Formula; Symmetry; System; Functional; Remark; Result
fluorinated β-Ga2O3(010), with 11.6 F per nm²; -; ligand transfer F* + Zn(CH3)2 → CH3* + ZnF(CH3), which hands CH3 to a top Ga atom (originally bonded to 3 F and 2 O), 1.37 nm² cell; rev-vdW-DF2//r²SCAN+rVV10; "not checked against measurements; the surface is metastable, as it has a lower form"; "reaction energy (from the separated reactants to the adsorbed products, before desorption) -1.39 eV; reaction energy (from the separated reactants to the separated products, in the surface's lowest form found) -0.37 eV"
wurtzite GaN; P63mc; Mg on Ga's site next to Mn on Ga's site, charge 0, spin 3/2, about Cs symmetry, nucleus: Mn with 4 N at 1.81 to 1.94 Å, part of the defect and with the most spin; r²SCAN on HSE06 geometries; -; net spin on the atom (in its Voronoi cell) 2.883 electrons
cleavage of the Si–N bond of SiF2-NH in cyclic SiF2NH(SiH2NH), a cluster model for silicon nitride, by aqueous HF2⁻; -; 3 additional explicit waters, etchant concentration 1 mol/L, associative mechanism, alternative to the lowest-energy path located; r²SCAN-D4/SMD//B3LYP-D4; "this method missed its lab check; ωB97M-V's Si-N barriers are far below those from measured etch rates"; Gibbs energy barrier at 25 °C (largest rise from the reactants or any minimum reached first) 22.9 kJ/mol
gas-phase formation of AlI3 and CH4 from Al(CH3)I2 and HI by protonolysis; -; -; transition-state theory with Eckart tunneling on ωB97M-V//ωB97X-D3(BJ); this method missed its lab check on rates; "log10 of the rate constant in cm³ molecule⁻¹ s⁻¹ (100 °C, high-pressure limit) -18.4; log10 of the rate constant in cm³ molecule⁻¹ s⁻¹ (200 °C, high-pressure limit) -17.5; log10 of the rate constant in cm³ molecule⁻¹ s⁻¹ (300 °C, high-pressure limit) -16.9; log10 of the rate constant in cm³ molecule⁻¹ s⁻¹ (400 °C, high-pressure limit) -16.4"
Pt atom adsorbed on the surface of a freestanding 1T-SnSe2 monolayer; -; -; HSE06; -; "most stable charge with Fermi level in mid gap 0.00 e; highest stable charge 2 e; lowest stable charge 0.00 e"
gaseous Al(MeCp)Me; -; name: methyl(methylcyclopentadienyl)aluminium; binary-encounter-Bethe (BEB) theory on G0W0 levels//ωB97X-D3(BJ); not checked against measurements; electron energy at the peak of the ionization cross section 66 eV
monoclinic ZrO2; P21/c; Be on Zr's site, net spin 0 μB at charge 0 and 1 μB at charge -1, in a metastable form at charge -1; r²SCAN; "it has rearranged away from the named sites; the same atoms are lower as another defect; one charge is never the lowest (negative U); this method missed its lab check"; "transition level above valence band (0/-1) 1.09 eV; transition level below conduction band (0/-1) 3.07 eV"
subsurface interstitial B under the W(110) surface; -; 1.8 B atoms/nm², most stable site up to 2.15 Å deep; rev-vdW-DF2; this method missed its lab check on pure metals; "absorption energy (B taken from gaseous BH3 minus 3/2 H2, negative if exothermic) 0.02 eV; energy relative to B on the surface 1.21 eV"
N on O's site near the interface of amorphous Al2O3 on amorphous InGa3Zn2O8; -; 1.8 Å into the amorphous Al2O3 from interface 1, at a site bonded to 2 Al + 1 Ga; TASK; "one site in one model; includes a wider rearrangement of the stack; not converged with the cell's size; the same calculation in HSE06 missed its lab check"; effective correlation energy U (charge +2) 0.54 eV
Al(N(CH3)2)2(EtCp) adsorbed on Al/Ru-terminated RuAl(110); -; -; r²SCAN+rVV10//rev-vdW-DF2; "the same calculation in rev-vdW-DF2 missed its lab check; an adsorbate's ring lies on the surface, and has nearly left its metal; the slab's lower magnetic state isn't used"; "adsorption energy (negative if bound) -4.58 eV; formation energy (against Al(s), CH4(g), NH3(g) and H2(g)) 7.12 eV"
m-phase Hf0.5Zr0.5O2 (P21/c) containing barium at 6.25% and niobium at 12.5% of all cations; -; fully relaxed, single Hf13Zr13Nb4Ba2O64 SQS; HSE06 on r²SCAN+rVV10 geometries; "not checked against measurements; the monoclinic phase is strongly distorted"; calculated band gap (counting any defect levels) 4.3 eV
amorphous multicomponent oxide with In, Ga and Zn cations in a mole ratio of 3:2:1; -; Zn atom (bonded to 5 O at 1.98 to 2.22 Å), quenched, defect-free, sample ID 6; r²SCAN with semicore states; "such values missed their lab check; a learned potential made the glass"; quadrupole coupling C_Q of ⁶⁷Zn -8.3 MHz